{"compound": "RbAgF3", "space_group": "#140", "method": "GGA-PBEsol", "density of states N(E) averaged over approximately E_F ± 0.4 eV [states/eV per atom]": 0.267}
{"compound": "NbMoS4", "space_group": "#187", "system": "neutral sulfur on the niobium site, (0001)-oriented, in-plane biaxial strain of +3%, supercell size 24 atoms", "method": "LDA", "density of states N(E) averaged over approximately E_F ± 0.4 eV [states/eV per atom]": 0.227}
{"compound": "RhCo", "space_group": "#187", "system": "+2% biaxial strain in the (0001) plane", "method": "GGA-PBEsol", "density of states N(E) averaged over approximately E_F ± 0.4 eV [states/eV per atom]": 1.251, "spin polarization near the Fermi level [%]": -7.61, "maximum spin magnetic moment on a single atom [Bohr magnetons]": 1.920}
{"compound": "Na5Li", "space_group": "#164", "method": "GGA-PBEsol", "density of states N(E) averaged over approximately E_F ± 0.4 eV [states/eV per atom]": 0.472, "Drude ħω_p (rms average over x, y and z) [eV]": 5.798, "basal-plane Drude plasma energy ħω_p [eV]": 5.875, "ħω_p,c [eV]": 5.643, "mean ρ_0 × λ over crystal directions [10⁻¹⁶ Ω m²]": 14.05, "product of resistivity and electron mean free path in the ab plane [10⁻¹⁶ Ω m²]": 13.74}